| Formula | Space group | Method | Atomic volume [Å^3/atom] |
|---|---|---|---|
| MnPd6Cu | P4/mmm | r²SCAN | 14.5 |